1. low-density amorphous structure of InGaZnO4 at 5.53 grams per cubic centimetre, In atom (bonded to 6 O at 2.08 to 2.50 Å), defect-free quenched configuration #6: DFT (r2SCAN) (remark: such values missed their lab check, which had only other elements; a learned potential made the glass) quadrupole coupling C_Q of ¹¹⁵In 135 MHz, field-gradient asymmetry η 0.78
2. amorphous multicomponent oxide with In, Ga and Zn cations in a mole ratio of 2:2:1, In atom (bonded to 5 O; 3.25 Å from the defect) at interstitial H (charge -1; as a hydroxyl; nearest metals Ga at 2.3 Å, In at 2.7 Å, Ga at 2.9 Å, In at 2.9 Å and Ga at 2.9 Å): DFT (r2SCAN) (remark: such values missed their lab check, which had only other elements; a learned potential made the glass; metals trap two of the electrons, and in HSE06 such forms are almost never as stable as charge +1; the sign means little, as η is near 1) quadrupole coupling C_Q of ¹¹⁵In 145 MHz, field-gradient asymmetry η 0.91
3. amorphous multicomponent oxide with In, Ga and Zn cations in a mole ratio of 5:1:6, In atom (bonded to 5 O; 2.93 Å from the defect) at interstitial H (charge +1; as a hydroxyl; nearest metals Zn at 2.4 Å, Zn at 2.4 Å, In at 2.5 Å, Zn at 2.8 Å and In at 2.9 Å): DFT (r2SCAN) (remark: such values missed their lab check, which had only other elements; a learned potential made the glass) quadrupole coupling C_Q of ¹¹⁵In 233 MHz, field-gradient asymmetry η 0.80
4. amorphous In2O3, In atom (bonded to 5 O; 3.95 Å from the defect) at an O vacancy holding one H (charge +1; as H on metal; the missing O was bonded to 4 In; nearest metals In at 2.0 Å, In at 2.5 Å, In at 2.6 Å, In at 3.0 Å and In at 3.7 Å): HSE06 on r²SCAN geometries (remark: such values missed their lab check, which had only other elements; a learned potential made the glass) quadrupole coupling C_Q of ¹¹⁵In -304 MHz
5. amorphous In-Ga-Zn oxide (In:Ga:Zn = 1:1:4), In atom (bonded to 6 O at 2.18 to 2.38 Å), defect-free, quenched sample 2: DFT (r2SCAN) (remark: such values missed their lab check, which had only other elements; a learned potential made the glass) quadrupole coupling C_Q of ¹¹⁵In 235 MHz, field-gradient asymmetry η 0.25
6. amorphous In-Ga-Zn oxide (In:Ga:Zn = 4:2:3), In atom (bonded to 5 O at 2.10 to 2.41 Å), defect-free, quenched sample 2: HSE06 on r²SCAN geometries (remark: such values missed their lab check, which had only other elements; a learned potential made the glass; the sign means little, as η is near 1) quadrupole coupling C_Q of ¹¹⁵In 272 MHz
7. amorphous indium-zinc oxide (2:1 In:Zn), In atom (bonded to 5 O at 2.08 to 2.26 Å), defect-free quenched configuration #2: DFT (r2SCAN) (remark: such values missed their lab check, which had only other elements; a learned potential made the glass) quadrupole coupling C_Q of ¹¹⁵In 131 MHz, field-gradient asymmetry η 0.70
8. amorphous multicomponent oxide with In, Ga and Zn cations in a mole ratio of 3:1:2, In atom (bonded to 6 O at 2.07 to 2.58 Å), defect-free quenched configuration #6: r²SCAN with semicore states (remark: such values missed their lab check, which had only other elements; a learned potential made the glass) quadrupole coupling C_Q of ¹¹⁵In 380 MHz
9. amorphous multicomponent oxide with In, Ga and Zn cations in a mole ratio of 4:1:1, In atom (bonded to 5 O; 3.45 Å from the defect) at an O vacancy (charge +2; the missing O was bonded to 3 In and 1 Zn; nearest metals Zn at 2.1 Å, In at 2.4 Å, In at 2.7 Å, In at 2.8 Å and Ga at 3.2 Å): DFT (r2SCAN) (remark: such values missed their lab check, which had only other elements; a learned potential made the glass; includes a lasting rearrangement of the glass) quadrupole coupling C_Q of ¹¹⁵In 219 MHz, field-gradient asymmetry η 0.42
10. amorphous In-Ga-Zn oxide (In:Ga:Zn = 5:1:3), In atom (bonded to 6 O at 2.10 to 2.34 Å), defect-free, quenched sample 4: LAK on r²SCAN geometries (remark: such values missed their lab check, which had only other elements; a learned potential made the glass) quadrupole coupling C_Q of ¹¹⁵In -155 MHz
11. amorphous indium-gallium oxide (1:1 In:Ga), In atom (bonded to 6 O; 2.91 Å from the defect) at an O vacancy holding two H (charge +2; as one H on metal and a hydroxyl; the missing O was bonded to 1 In and 2 Ga; nearest metals Ga at 1.8 Å, Ga at 1.9 Å, In at 2.4 Å, Ga at 3.4 Å and In at 3.8 Å): DFT (r2SCAN) (remark: such values missed their lab check, which had only other elements; a learned potential made the glass) quadrupole coupling C_Q of ¹¹⁵In 173 MHz, field-gradient asymmetry η 0.68
12. amorphous multicomponent oxide with In, Ga and Zn cations in a mole ratio of 2:1:3, In atom (bonded to 6 O at 2.06 to 2.38 Å), defect-free quenched configuration #2: LAK on r²SCAN geometries (remark: such values missed their lab check, which had only other elements; a learned potential made the glass; the sign means little, as η is near 1) quadrupole coupling C_Q of ¹¹⁵In -291 MHz
13. amorphous multicomponent oxide with In, Ga and Zn cations in a mole ratio of 2:1:1, In atom (bonded to 6 O; 2.84 Å from the defect) at interstitial H (charge +1; as a hydroxyl; nearest metals In at 2.6 Å, Ga at 2.6 Å, In at 2.7 Å, Ga at 2.8 Å and In at 2.8 Å): DFT (r2SCAN) (remark: such values missed their lab check, which had only other elements; a learned potential made the glass) quadrupole coupling C_Q of ¹¹⁵In 158 MHz, field-gradient asymmetry η 0.66
14. amorphous In-Zn oxide (In:Zn = 5:1), In atom (with a share of the trapped electrons; neighbours O at 2.16, 2.19 and 2.25 Å; nearest metal In at 3.01 Å; 1.9 Å from the defect) at an O vacancy (charge 0; the missing O was bonded to 3 In; nearest metals In at 1.9 Å, In at 2.5 Å, In at 2.5 Å, In at 3.1 Å and In at 3.3 Å): DFT (r2SCAN) (remark: such values missed their lab check, which had only other elements; a learned potential made the glass; it may ionize in a larger cell) quadrupole coupling C_Q of ¹¹⁵In -213 MHz, field-gradient asymmetry η 0.55
15. amorphous In-Ga-Zn oxide (In:Ga:Zn = 1:1:2), In atom (bonded to 5 O at 2.05 to 2.20 Å), defect-free, quenched sample 5: HSE06 on r²SCAN geometries (remark: such values missed their lab check, which had only other elements; a learned potential made the glass) quadrupole coupling C_Q of ¹¹⁵In 411 MHz
16. amorphous In-Zn oxide (In:Zn = 1:1), In atom (with a share of the trapped electrons; neighbours O at 2.15, 2.19 and 2.26 Å; nearest metal In at 2.97 Å; 1.96 Å from the defect) at an O vacancy (charge 0; the missing O was bonded to 3 In and 1 Zn; nearest metals In at 2.0 Å, In at 2.4 Å, Zn at 2.6 Å, In at 2.8 Å and Zn at 3.4 Å): HSE06 on r²SCAN geometries (remark: such values missed their lab check, which had only other elements; a learned potential made the glass) quadrupole coupling C_Q of ¹¹⁵In -321 MHz, field-gradient asymmetry η 0.61